Simulation summary

Compound	Space group	Method	Net moment [μB/atom]
Ir2 Sb1 Sn1	Pmc21, No. 26	r²SCAN+rVV10	0.00
Ba2Ag2Te3	R-3m	SCAN	0.00